According to HSE06, the (100) surface of MgPb4S4Se (Imm2) (8.1 Å film) has a calculated Eg^dir of 2.113 eV.
According to PBEsol, orthorhombic CSn2Pb (Pmn21, No. 31) has a density of electronic states g(E) within roughly 0.4 eV on either side of the Fermi level of 0.401 states/eV per atom.
According to PET-OMat-S (machine-learned potential), hexagonal Ga5AlAg12 (P-62m, No. 189) has a modulus of rigidity (Hill average) of 28.83 GPa, a Hill-averaged Young's modulus of 77.51 GPa, a C11 of 128.6 GPa, a C12 of 67.75 GPa, a C13 of 56.57 GPa and a C33 of 128.4 GPa.
At the HSE06 level, a Pb dopant on a Na site (site 2 of 2) in rhombohedral Sn2Na3F6Cl (R-3c, No. 167) (site fraction 1/6) (remark: doubtful: it includes the strain energy of another functional's geometry) shows a substitution energy E_sub of 3.7 eV.